Q: What does LC-ωPBE-D3(BJ)/SMD//B3LYP-D4 give for H3PO4 + In(OH)2(NH2)(H2O) → NH3 + P(O)(OH)2(OIn(OH)2(H2O)) in aqueous solution (1 M undissociated species in pure water, implicit solvent only) (remark: checked against only a few measurements)?
A: The G(products) − G(reactants) at 25 °C is -6.4 kJ/mol.

Q: What does LC-ωPBE-D3(BJ)/SMD//B3LYP-D4 give for the aqueous reaction H2O2 + Si(OH)(SiH3)3 → H2O + Si(OH)(SiH3)2(OSiH3) (undissociated molecules at 1 mol/L in pure water, no explicit solvent) (remark: checked against only a few measurements)?
A: The G(products) − G(reactants) at 25 °C is -505.8 kJ/mol.